{"compound": "orthorhombic Al5PAsSb3(010) surface", "space_group": "Imm2", "system": "4.2 Å thick layer", "method": "r²SCAN", "E_vac − E_CBM [eV]": 3.68}
{"compound": "tetragonal InGa2Al2N5(110) surface", "space_group": "I4mm", "system": "4.3 Å thick layer", "method": "HSE", "E_vac − E_CBM [eV]": 3.12}
{"compound": "Ag2HfCl6", "system": "sheet", "method": "BEEF-vdW", "E_vac − E_CBM [eV]": 4.47}
{"compound": "orthorhombic Hg3STe2(010) surface", "space_group": "Cmc21", "system": "11.5 Å thick layer", "method": "r²SCAN", "E_vac − E_CBM [eV]": 4.61}
{"compound": "rhombohedral MgHgI2(11-20) surface", "space_group": "R-3m", "system": "6.1 Å thick layer", "method": "HSE", "E_vac − E_CBM [eV]": 2.46}
{"compound": "YFBr2", "space_group": "Immm", "system": "sheet, 1 layer", "method": "HSEsol", "E_vac − E_CBM [eV]": 3.35}
{"compound": "Ba2HgAsSb", "space_group": "P21/m", "system": "(010) surface, 7.1 Å film", "method": "r²SCAN", "E_vac − E_CBM [eV]": 3.01}
{"compound": "BaGaAlTe4", "system": "(100) slab, ca. 8 Å thick, in the ordered crystal's own setting", "method": "r²SCAN", "E_vac − E_CBM [eV]": 3.72}
{"compound": "monoclinic TiTaO4(010) surface", "space_group": "P2/c", "system": "16.9 Å thick layer", "method": "HSE", "remark": "doubtful", "E_vac − E_CBM [eV]": 3.52}
{"compound": "InGeTe3", "space_group": "R-3", "system": "sheet, 2 layers", "method": "SCAN", "E_vac − E_CBM [eV]": 4.43}
{"compound": "cubic Ba2MgSeO6(110) surface", "space_group": "Fm-3m", "system": "8.4 Å thick layer", "method": "GGA-PBEsol", "E_vac − E_CBM [eV]": 4.60}
{"compound": "Mg2ZnS2Se", "space_group": "Cmc21", "system": "(100) surface, 6.0 Å film", "method": "r²SCAN", "E_vac − E_CBM [eV]": 2.59}
{"compound": "tetragonal NaAuC2(110) surface", "space_group": "P4/mmm", "system": "13.1 Å thick layer", "method": "GGA-PBEsol", "E_vac − E_CBM [eV]": 4.22}
{"compound": "orthorhombic Cd3ZnTe4(010) surface", "space_group": "Pmc21", "system": "15.6 Å thick layer", "method": "GGA-PBEsol", "E_vac − E_CBM [eV]": 4.01}
{"compound": "monoclinic PbCdOCl2(001) surface", "space_group": "P21/c", "system": "8.9 Å thick layer", "method": "TASK", "E_vac − E_CBM [eV]": 3.04}
{"compound": "cubic Ra2TlTaO6(110) surface", "space_group": "Fm-3m", "system": "9.0 Å thick layer", "method": "GGA-PBEsol", "remark": "doubtful: the cell isn't fully relaxed", "E_vac − E_CBM [eV]": 5.28}
{"compound": "monoclinic InBiS2(010) surface", "space_group": "C2/m", "system": "5.6 Å thick layer", "method": "GGA-PBEsol", "E_vac − E_CBM [eV]": 4.60}
{"compound": "trigonal Fr2ThI6(10-10) surface", "space_group": "P-3m1", "system": "14.5 Å thick layer", "method": "HSE", "E_vac − E_CBM [eV]": 2.09}
{"compound": "trigonal KCaSbI6(11-20) surface", "space_group": "P312", "system": "3.9 Å thick layer", "method": "GGA-PBEsol", "E_vac − E_CBM [eV]": 4.23}
{"compound": "scheelite-type CaWO4(101) surface", "system": "4.7 Å thick layer", "method": "GGA-PBEsol", "E_vac − E_CBM [eV]": 2.30}
{"compound": "orthorhombic Ag2SnTe3(010) surface", "space_group": "Fdd2", "system": "13.5 Å thick layer", "method": "PBEsol+D3(BJ)", "E_vac − E_CBM [eV]": 4.54}
{"compound": "Sr2SbBr", "system": "(001) slab, ~10 Å slab cut parallel to {100} of the cubic parent structure, with P occupying the outermost Sb sites", "method": "r²SCAN", "E_vac − E_CBM [eV]": 2.00}
{"compound": "tetragonal Au2BrI", "space_group": "P42cm", "system": "atomically thin sheet, thickness 1 layer", "method": "LDA", "remark": "doubtful", "E_vac − E_CBM [eV]": 3.26}
{"compound": "rhombohedral UO2F2", "space_group": "R-3m", "system": "atomically thin sheet, 2-layer slab", "method": "HISS", "E_vac − E_CBM [eV]": 4.77}